Calculated properties

Cu2MgSnSSe3 [Cm] | HSE06 | calculated smallest valence-to-conduction band gap at the same k-point: 1.145 eV | hole eff. mass (directional harmonic avg.): 0.365 m₀
moissanite-6H (carborundum), +1% biaxial strain parallel to (10-10), zero out-of-plane strain | r²SCAN | mean nearest-neighbour distance: 1.892 angstrom | shortest Si–neighbor distance in the first coordination shell: 1.891 angstrom | longest Si–X distance (X = first-shell neighbor): 1.911 angstrom
MoIr [P4/mmm] | optB88-vdW (remark: without LO-TO splitting) | maximum zone-center phonon frequency (no LO-TO splitting): 162 cm^-1
Al2InP3 [P6_322] | r²SCAN | D(E) averaged from about 0.4 eV below to about 0.4 eV above E_F: 0.279 states/eV per atom | largest normal-mode wavenumber at the simulation cell's Brillouin-zone center: 348.0 cm^-1 | mixing energy relative to AlP and InP in the P63/mmc structure: 90.66 meV/atom
Al4N3As [P3m1], at 3 GPa | TM | D(E) averaged from about 0.2 eV below to about 0.2 eV above E_F: 0.154 states/eV per atom
LaNiO3 [R-3c] | HSEsol | magnetization M: 0.20 μB/atom
Cu3NbS2Te2 [Cmm2] | PBEsol | volume per atom: 22.5 A^3/atom
ZrTaMo2 [Fm-3m] | HSE06 | volume per atom: 17.3 A^3/atom